Calculated properties

m-HfO<sub>2</sub>, pair made of a hafnium-site vacancy and interstitial lithium | HSE06 (remark: the host may rearrange around v_Hf–Li_i(+2); a lower state of v_Hf–Li_i(+2) may be missing) | net spin moment at charge +2 1 μB